Simulation summary

Task: estimate the BEEF-vdW on rev-vdW-DF2 geometries result for an ordered monolayer of the phosphonic acid C6H7O3P (R-PO(OH)2 → RPO3H* + ½ H2, R = phenyl) on clean Ni(111) (molecular coverage 3.21 nm⁻², 1 per periodic cell) (remark: not checked against measurements; uncertain by about 0.2 μB).
Answer: change in the ferromagnetic slab's spin moment on coating 0.3 μB per molecule